* wurtzite Al0.67Sc0.33N containing 25 at.% gallium relative to total cations, zero external stress, single Al20Sc16Ga12N48 SQS cell, concerted ferroelectric switching via layered hexagonal geometry: HSE06 on r2SCAN+rVV10 geometries (remark: not checked against measurements) polarisation switching barrier 138.7 meV per formula unit
* wurtzite GaN containing 16.7 at.% lanthanum relative to total cations, (0001) epitaxial film, +3% biaxial strain, alloy modeled by one Ga40La8N48 SQS, polarization reversal of 48 formula units along the lowest path found without constraints: r2SCAN+rVV10 (remark: not checked against measurements) polarisation switching barrier 60.0 meV per formula unit
* polar orthorhombic (Pca2_1) HfO2, V on 12.5% of cation sites, compensating cation vacancies on 3.12% of cation sites, zero external stress, single Hf27V4O64 SQS cell, lowest-lying free (unconstrained) switching path found, 32-f.u. cell: HSE06 on r2SCAN+rVV10 geometries (remark: not checked against measurements) polarisation switching barrier 19.8 meV per formula unit
* polar orthorhombic (Pca21) ZrO2 with Ti on 6.25% of the cation sites, (111) epitaxial film, biaxial strain of +1%, alloy modelled by one Zr30Ti2O64 SQS, spatially uniform switching where the spacer layers turn polar and the polar layers turn into spacers: r2SCAN+rVV10 (remark: not checked against measurements) polarisation switching barrier 30.4 meV per formula unit, E_reversed − E_initial (dopants fixed in place) 0.0 meV per formula unit, ½ΔP on switching, c-axis component 48.0 μC cm⁻², spontaneous polarization along the film normal 27.7 μC cm⁻²
* lutetium-doped Hf0.5Zr0.5O2 in the polar Pca2_1 phase, Lu on 12.5% of cation sites with compensating V_O on 3.12% of O sites, zero external stress, single Hf14Zr14Lu4O62 SQS cell, lowest-lying free (unconstrained) switching path found, 32-f.u. cell: PBEsol (remark: not checked against measurements) polarisation switching barrier 24.8 meV per formula unit
* wurtzite ZnO with Mg on 25% of the cation sites, with the dopants confined to every second basal plane, stress-free, Zn36Mg12O48 cell, lowest unconstrained path found for polarization reversal in 48 formula units: r²SCAN (remark: not checked against measurements) polarisation switching barrier 56.4 meV per formula unit
* polar orthorhombic (Pca21) Hf0.5Zr0.5O2 with Te on 3.12% of the cation sites, stress-free, one quasi-random Zr16Hf15TeO64 cell, lowest unconstrained path found for polarization reversal in 32 formula units: LDA (remark: not checked against measurements) polarisation switching barrier 56.3 meV per formula unit
* aluminum-doped HfO2 in the polar Pca2_1 phase, Al on 12.5% of cation sites with compensating V_O on 3.12% of O sites, zero external stress, single Hf28Al4O62 SQS cell, lowest-lying free (unconstrained) switching path found, 32-f.u. cell: r²SCAN (remark: not checked against measurements; a more distorted form of the stress-free polar phase is lower) polarisation switching barrier 80.1 meV per formula unit
* wurtzite Ga0.75Sc0.25N containing 4.17 at.% boron relative to total cations, zero external stress, single Ga34Sc12B2N48 SQS cell, concerted ferroelectric switching via layered hexagonal geometry: LDA (remark: not checked against measurements) polarisation switching barrier 244.9 meV per formula unit, E_reversed − E_initial (dopants fixed in place) -0.7 meV per formula unit
* wurtzite Al0.75Sc0.25N containing 16.7 at.% yttrium relative to total cations, (0001) epitaxial film, biaxial strain of 0%, alloy modelled by one Al28Sc12Y8N48 SQS, spatially uniform P reversal passing through hexagonal BN-like layers: r2SCAN+rVV10 (remark: not checked against measurements) polarisation switching barrier 236.9 meV per formula unit, E_reversed − E_initial (dopants fixed in place) -1.9 meV per formula unit
* erbium-doped ZrO2 in the polar Pca2_1 phase, Er on 6.25% of cation sites with compensating V_O on 1.56% of O sites, 0 GPa, one Zr30Er2O63 quasirandom supercell, spatially uniform +P to −P switching, cross-plane oxygen motion through Pbcm: r²SCAN (remark: not checked against measurements) polarisation switching barrier 145.1 meV per formula unit, E_reversed − E_initial (dopants fixed in place) 2.4 meV per formula unit, ½ΔP on switching, c-axis component 67.7 μC cm⁻²
* wurtzite Al0.75Sc0.25N alloyed with Ca and Zr at 2.08% and 2.08% of the cation sites, respectively, zero external stress, single Al34Sc12ZrCaN48 SQS cell, concerted ferroelectric switching via layered hexagonal geometry: r2SCAN+rVV10 (remark: not checked against measurements) polarisation switching barrier 117.6 meV per formula unit, E_reversed − E_initial (dopants fixed in place) 10.2 meV per formula unit, ½ΔP on switching, c-axis component 114.3 μC cm⁻²
* wurtzite GaN with Mg on 6.25% of the cation sites and compensating vacancies on 2.08% of the N sites, stress-free, one quasi-random Ga45Mg3N47 cell, uniform polarization reversal through the layered hexagonal structure: HSE06 on r2SCAN+rVV10 geometries (remark: not checked against measurements) polarisation switching barrier 424.8 meV per formula unit
* wurtzite AlN containing 8.33 at.% indium relative to total cations, zero external stress, single Al44In4N48 SQS cell, lowest-lying free (unconstrained) switching path found, 48-f.u. cell: LDA (remark: not checked against measurements) polarisation switching barrier 94.7 meV per formula unit
* wurtzite AlN alloyed with Zn and Ta at 16.7% and 8.33% of the cation sites, respectively, zero external stress, single Al36Zn8Ta4N48 SQS cell, concerted ferroelectric switching via layered hexagonal geometry: HSE06 on r2SCAN+rVV10 geometries (remark: not checked against measurements) polarisation switching barrier 201.6 meV per formula unit
* nickel-doped HfO2 in the polar Pca2_1 phase, Ni on 6.25% of cation sites with compensating V_O on 3.12% of O sites, zero external stress, single Hf30Ni2O62 SQS cell, lowest-lying free (unconstrained) switching path found, 32-f.u. cell: HSE06 on r2SCAN+rVV10 geometries (remark: not checked against measurements; an electronic state is unsure) polarisation switching barrier 34.7 meV per formula unit
* cation-codoped polar orthorhombic HfO2 containing In (3.12% of cation sites) and Ta (3.12% of cation sites), 0 GPa, one Hf30InTaO64 quasirandom supercell, spatially uniform +P to −P switching, cross-plane oxygen motion through Pbcm: r²SCAN (remark: not checked against measurements) polarisation switching barrier 179.4 meV per formula unit, E_reversed − E_initial (dopants fixed in place) -0.1 meV per formula unit, ½ΔP on switching, c-axis component 69.6 μC cm⁻²
* wurtzite AlN with La on 25% of the cation sites, with the dopants filling whole columns along c, stress-free, Al36La12N48 cell, uniform polarization reversal through the layered hexagonal structure: r2SCAN+rVV10 (remark: not checked against measurements) polarisation switching barrier 335.1 meV per formula unit, E_reversed − E_initial (dopants fixed in place) -0.1 meV per formula unit, ½ΔP on switching, c-axis component 114.7 μC cm⁻²
* polar orthorhombic (Pca21) Hf0.5Zr0.5O2 with Ge on 3.12% of the cation sites, fully relaxed at zero stress, one Zr16Hf15GeO64 special quasirandom structure, uniform switching path that exchanges the polar and spacer layers: PBEsol (remark: not checked against measurements; another path to the same state is lower) polarisation switching barrier 77.9 meV per formula unit
* erbium-doped HfO2 in the polar Pca2_1 phase, Er on 12.5% of cation sites with compensating V_O on 3.12% of O sites, zero external stress, single Hf28Er4O62 SQS cell, lowest-lying free (unconstrained) switching path found, 32-f.u. cell: r²SCAN (remark: not checked against measurements; its saddle is one of uniform reversal) polarisation switching barrier 36.2 meV per formula unit
* polar o-phase (Pca21) Hf0.25Zr0.75O2 containing uncompensated O vacancies at a site concentration of 1.56%, 0 GPa, one Zr24Hf8O63 quasirandom supercell, spatially uniform +P to −P switching, cross-plane oxygen motion through Pbcm: r²SCAN (remark: not checked against measurements) polarisation switching barrier 143.9 meV per formula unit, E_reversed − E_initial (dopants fixed in place) 0.6 meV per formula unit, ½ΔP on switching, c-axis component 67.5 μC cm⁻²
* wurtzite ZnO alloyed with Li and Ga at 8.33% and 8.33% of the cation sites, respectively, zero external stress, single Zn40Li4Ga4O48 SQS cell, concerted ferroelectric switching via layered hexagonal geometry: PBEsol (remark: not checked against measurements) polarisation switching barrier 84.2 meV per formula unit, E_reversed − E_initial (dopants fixed in place) 0.5 meV per formula unit, ½ΔP on switching, c-axis component 85.1 μC cm⁻²
* wurtzite Al0.75Sc0.25N containing 8.33 at.% boron relative to total cations, (0001) epitaxial film, 0% biaxial strain, alloy modeled by one Al32Sc12B4N48 SQS, polarization reversal of 48 formula units along the lowest path found without constraints: HSE06 on r2SCAN+rVV10 geometries (remark: not checked against measurements) polarisation switching barrier 54.0 meV per formula unit
* polar orthorhombic (Pca21) ZrO2 with Ce on 6.25% of the cation sites, (111) film at -3% biaxial strain, one quasi-random Zr30Ce2O64 cell, uniform polarization reversal with oxygen crossing the cation planes, through Pbcm: r2SCAN+rVV10 (remark: not checked against measurements) polarisation switching barrier 102.1 meV per formula unit, E_reversed − E_initial (dopants fixed in place) 7.5 meV per formula unit, ½ΔP on switching, c-axis component 65.2 μC cm⁻², spontaneous polarization along the film normal 39.4 μC cm⁻²